First-principles data

With LDA, we obtain for SrPbAlNbO₆ (F4̄3m) a calculated band gap E_g of 3.00 eV. With HSE06, we obtain for Sr8Al12O21Te2 (P1) a calculated band gap E_g of 2.28 eV. With HSE06+D3, we obtain for Cd₅S₄Br₂ (P4̄m2) a calculated band gap E_g of 2.53 eV. With r²SCAN, we obtain for Cs3BaF5 (Amm2) a calculated band gap E_g of 5.71 eV. With r²SCAN+rVV10, we obtain for K₃NaAu₂P₂ (P2₁/m) a calculated band gap E_g of 0.99 eV. With r²SCAN+rVV10, we obtain for CuTl₂AlP₂ (Ibam) a calculated band gap E_g of 0.00 eV. Calculations on SrO (P6̄m2) with HSE06 yield a calculated band gap E_g of 4.33 eV. In experiments on SrO (Fm-3m), the band gap is 5.7 eV. With r²SCAN, we obtain for MoSi2-type FeAl₂ a calculated band gap E_g of 0.00 eV.